First-principles data

Within optB88-vdW//rev-vdW-DF2, the reaction Ru(C2H5)Cp(CO)2(g) + 5/2 HCHO(g) → Ru(s) + 7/2 C2H2(g) + 9/2 CO(g) + 4 H2(g) (remark: this method missed its lab check, putting depositions too far uphill) is found to have a ΔE_elec of reaction of 10.74 eV, a reaction free energy at 200 °C with each gas at 1 bar of 3.78 eV, a reaction free energy at 300 °C with each gas at 1 bar of 2.57 eV and a reaction free energy at 400 °C with each gas at 1 bar of 1.36 eV. Within r²SCAN, GaSb:Se (F-43m, [Se] = 1.1×10²¹ cm⁻³, 6.25% of the Sb sublattice) (periodically repeated neutral impurity, at the pure host's r2SCAN+rVV10 lattice constants, SOC not included) (remark: not checked against measurements; the mass is rough, as the band is strongly mixed) is found to have a relative band velocity at E_F (doped/undoped, with the dopant-array band-folding correction) of 0.93. Within PBEsol ΔSCF on r2SCAN+rVV10 geometries, an O atom (in CHO2; bonded to C, and to Ti of the surface; one of 2 alike) of the adsorbed product of the step OH* + HCOOH → O2CH* + H2O on hydroxylated (001) surface of anatase TiO₂ with 4.7 terminal OH groups per nm² (θ = 0.78 nm⁻²) (remark: the real surface's full reconstruction is left out; the product may have lower forms) is found to have a BE(O 1s) relative to E_vac of the surface prior to adsorption (single-line experimental calibration) of 538.04 eV and an O 1s CLS relative to the substrate component of 2.36 eV. A P–P defect pair (P_In–P_In) in InP (charge -1, spin 1/2, about C1 symmetry, nucleus: In with 4 P at 2.55 to 2.58 Å, 3.83 Å from the atom with the most spin) was studied in HSE06 (remark: this charge is never the stable one; the isotropic part lacks core polarization), where its indium-115 isotropic HFC constant equals 182 MHz and its anisotropic ¹¹⁵In hyperfine interaction constant b (A∥ = a + 2b) equals 5.86 MHz. the reaction Cu(P(CH3)3)(Cp)* → Cu(cyclo[CCHCHCHCH])(P(CH3)3)* + H* on Al-terminated θ-CuAl2(001) precovered with 21.9 Cu per nm² (1.83 nm² cell) was studied in harmonic transition-state theory on optB88-vdW//rev-vdW-DF2 (remark: the same calculation in rev-vdW-DF2 missed its lab check on clean surfaces' barriers; an adsorbate's ring lies on the surface, and has nearly left its metal; it may split as it lands; the layer has a lower arrangement that the search missed; the surface itself rearranges; the layer is metastable; may be too fast, as any rise to the separated fragments isn't counted), where its log10(k_f/s⁻¹) at 200 °C equals -0.9, its log10(k_f/s⁻¹) at 300 °C equals 1.5 and its log10(k_f/s⁻¹) at 400 °C equals 3.2. An N atom (bonded to 2 C and Ti, and to Si of the surface) of intact adsorbed Ti(NMe2)4 on fluorine-passivated Si(100)-2×1 surface with a single F on every dimer atom (θ = 0.85 nm⁻²) was studied in PBEsol ΔSCF on r2SCAN+rVV10 geometries (remark: not checked against measurements; partly dissociated, with a bond stretched by over 18%; at best metastable, as a reacted form is lower), where its N 1s core-level shift (CLS) referenced to N bonded to 2 C and Ti in a free Ti(NMe2)4 molecule equals 1.98 eV. diffusion of the Si self-interstitial along the coincidence interface of Si-terminated CoSi2(111) with Ru(0001) (surface cell ratio 7:13, misorientation 5.2°, Ru strain ε1 = 2%, ε2 = 2%) was studied in RPBE (remark: the same calculation in r2SCAN missed its lab check; an idealized interface; metastable, as the host can rebuild around the defect; the defect's lowest form includes an antisite, and might come apart), where its migration barrier in the easiest direction minus the bulk's, plus the segregation energy equals -2.06 eV. Within r2SCAN+rVV10, the W monomer on Cu(100) with a quarter of the first-layer atoms replaced by Au (remark: a lower site may have been missed; the adatom is metastable, as it's lower once it enters or rearranges the surface; the adatom is partly embedded, or the surface buckles under it; functionals disagree on its spin; the added element's arrangement is assumed) is found to have a shortest distance to an Cu atom at the most stable adsorption site of 2.47 Å, an adsorption height at the most stable site, measured from the clean surface's topmost atom of 1.54 Å, a net Bader charge at the lowest-energy adsorption site of 0.41 e and an adatom spin moment magnitude (Hirshfeld) at the preferred adsorption site of 3.34 μB. Al-site Co in InAl₃As₄ [P4̄3m] (alloy with ordered site occupancies) was studied in r2SCAN with HSE06 band edges (remark: a charge may not be stable; this method missed its lab check), where its lowest thermodynamically stable charge state equals -2 e. the reaction Al(CH3)2(Cp)* → Al(CH3)(Cp)* + CH3* on Al-terminated NiAl(100) was studied in harmonic transition-state theory on r2SCAN+rVV10//rev-vdW-DF2 (remark: the same calculation in rev-vdW-DF2 missed its lab check on barriers; an adsorbate's ring lies on the surface, and has nearly left its metal), where its log10(k_f/s⁻¹) at 200 °C equals 8.1, its log10(k_f/s⁻¹) at 300 °C equals 9.0, its log10(k_f/s⁻¹) at 400 °C equals 9.6 and its log10 of the reverse rate constant in s⁻¹ at 300 °C, per site at unit coverages equals 6.0. Within r2SCAN with HSE06 band edges, Ce-site vanadium in ceria (CeO₂) (using elemental reference phases for the atomic chemical potentials) (remark: not checked against measurements) is found to have a midgap formation energy of 4.07 eV and a defect charge state q (E_F at midgap) of 1 e. Within HSE06 on r2SCAN+rVV10 geometries, SnGeSeTe in SnS-type monolayer form, Ge and Te up, Sn and Se down (zero polar displacement, clamped to the polar-phase cell) (remark: not checked against measurements) is found to have an energy measured from that of the polar phase of 100.57 meV per 4-atom cell. the aqueous SiH(SiH₃)(OH)-SiH₃ + H2O reaction assisted by NH₃ (Si–Si cleavage in a cluster model of silicon) (3 additional explicit water molecules, 1 M etchant, associative mechanism) was studied in ωB97M-V/SMD//B3LYP-D4 (remark: this method missed its lab check), where its electronic energy of the product complex relative to the isolated reactants equals -133.6 kJ mol⁻¹. Within r2SCAN with half a core hole, an O atom (neighbours Ga at 1.91 Å (which has 5 O), Zn at 1.95 Å (4 O), Zn at 1.98 Å (4 O), In at 2.20 Å (6 O)) in amorphous indium gallium zinc oxide with an atomic ratio of In:Ga:Zn = 2:3:1 (quenched structure 3, no defects, broadening of 1 eV, energy axis shifted so the ZnO peak matches experiment) (remark: not checked against measurements; a learned potential made the glass) is found to have an O K-edge absorption cross section at the 1st of 2 peaks of 1.23 Mb and an oxygen K-edge photoabsorption cross section at peak 2 of 2 of 1.19 Mb. A Pt atom (bonded to 3 C, and to 2 N of the surface) of adsorbed Pt(MeCp)Me3 (with a ligand detached from its metal) on AlN(101̄0) (clean surface) (θ = 1.08 nm⁻²) was studied in HSE06 ΔSCF on r2SCAN+rVV10 geometries (remark: not checked against measurements; partly dissociated, with a bond stretched by over 18%; less sure for a transition metal in a compound), where its core-level Pt 4f7/2 binding-energy shift (relative to Pt bonded to 8 C in gaseous Pt(MeCp)Me3) equals -0.04 eV. Within PBEsol, Nb at the Σ3 (112)[1-10] symmetric tilt grain boundary in fcc Ir (one solute atom per 0.72 nm²) (remark: the same calculation in r2SCAN missed its lab check) is found to have a lowest segregation energy, referenced to a substitutional site in bulk Ir (negative values favour segregation) of 0.13 eV.